When a C atom (bonded to 3 Si at 1.77 to 1.79 Å; 2.4 Å from the defect's centre; 1.0 Å into the 4H-SiC from the interface at the Si face (0001) of 4H-SiC) at a Si vacancy with added 2 H (charge -2; 3.4 Å into the 4H-SiC from the interface at the Si face (0001) of 4H-SiC) in a stack of SiO2/4H-SiC structure with polar interfaces is calculated with HSE06 hybrid DFT (remark: one small model of the interface), the IAO atomic charge of carbon in the electronic ground state is -1.23 e.
When a C atom (bonded to 1 H at 1.11 Å and 3 Si at 1.93 to 1.94 Å; bonded to the added H; 3.9 Å into the 4H-SiC from the interface at the Si face (0001) of 4H-SiC) at interstitial H (charge +1; 4.6 Å into the 4H-SiC from the interface at the Si face (0001) of 4H-SiC) in a stack of Al2O3 on 4H-SiC(0001) is calculated with HSE06 hybrid DFT (remark: one small model of the interface), the IAO atomic charge of carbon in the electronic ground state is -1.01 e.